Calculated properties

* monoclinic HfO2 (space group P2_1/c), Mg_Hf–W_Hf pair, charge -2, spin 1, about C1 symmetry, nucleus: Hf with 7 O at 2.04 to 2.25 Å, 3.42 Å from the atom with the most spin: DD-PBE0 on HSE06 geometries local spin population from Voronoi analysis 0.006 electrons
* zinc-blende GaP (space group F-43m), Si on Ga's site next to a vacancy of Ga, charge +1, spin 3/2, about Cs symmetry, nucleus: Si with 4 P at 2.26 to 2.29 Å, part of the defect, 5.97 Å from the atom with the most spin: HSE06 (remark: the ground state is unsure) local spin population from Voronoi analysis 0.016 electrons, PAW-sphere p spin population of the atom 0.001 electrons, integrated d spin density inside the atomic PAW sphere 0.002 electrons
* diamond cubic Si (space group Fd-3m), Au on Si's site next to Te on Si's site, charge +1, spin 1, about C3v symmetry, nucleus: Si with 4 Si at 2.35 to 2.36 Å, 7.71 Å from the atom with the most spin, mean of 6 alike: r2SCAN on HSE06 geometries (remark: the ground state is unsure) local spin population from Voronoi analysis 0.016 electrons
* monoclinic ZrO2 (space group P2_1/c), Sc_Zr–Ti_Zr pair, charge 0, spin 1/2, about C1 symmetry, nucleus: Sc with 7 O at 2.12 to 2.34 Å, part of the defect, 2.19 Å from the atom with the most spin: PBEsol on HSE06 geometries (remark: a lower, rearranged state exists) local spin population from Voronoi analysis -0.008 electrons
* 4H-SiC, Os_Si center, 4H polytype, charge +1, spin 1/2, on the quasi-cubic site of Si, about Cs symmetry, nucleus: C with 4 Si at 1.87 to 1.89 Å, 4.38 Å from the atom with the most spin, mean of 2 alike: r2SCAN on HSE06 geometries local spin population from Voronoi analysis 0.008 electrons
* α-Al2O3 (space group R-3c), La_Al–Vac_O pair, charge +1, spin 1/2, about C1 symmetry, nucleus: La with 10 O at 2.15 to 3.00 Å, part of the defect, 2.99 Å from the atom with the most spin: PBEsol on HSE06 geometries local spin population from Voronoi analysis 0.217 electrons
* C-type Y2O3, Ge_Y–O_i pair, charge +2, spin 1/2, on the Y site with 6 O at a mean 2.28 Å, about C1 symmetry, nucleus: Y with 6 O at 2.21 to 2.41 Å, 2.33 Å from the atom with the most spin: r2SCAN on HSE06 geometries local spin population from Voronoi analysis -0.007 electrons
* hexagonal La2O3 (space group P-3m1), Sr_La–Y_La pair, charge 0, spin 1/2, about C1 symmetry, nucleus: Y with 6 O at 2.21 to 2.47 Å, part of the defect, 2.42 Å from the atom with the most spin: DD-PBE0 on HSE06 geometries (remark: a lower, rearranged state exists) local spin population from Voronoi analysis -0.014 electrons